Calculated properties

| Compound | Space group | Method | Calculated bandgap energy [eV] |
|---|---|---|---|
| Hf2CAl | No. 160 | LDA | 0.0 |